Simulation summary

Calculations on wurtzite cadmium oxide (biaxially strained by +2% in the (0001) plane) with r²SCAN yield a lowest zone-center optical phonon frequency (negative if imaginary) of 73.03 cm⁻¹.